With r2SCAN, we obtain for Au2BiAlO4 (P-3m1) an average electron effective mass of 0.34 mₑ. Calculations on orthorhombic silicon(IV) sulfide (+2.4% biaxial strain in the (001) plane) with PBE+D2 yield an average electron effective mass of 0.93 mₑ. Calculations on gamma-P3N5 (Imm2) (-2.4% biaxial strain in the (001) plane) with rSCAN yield an average electron effective mass of 1.02 mₑ. Calculations on a free-standing 2D crystal of ordered GeS$_{0.5}$Se$_{0.5}$ with LDA (remark: doubtful) yield an average electron effective mass of 0.18 mₑ.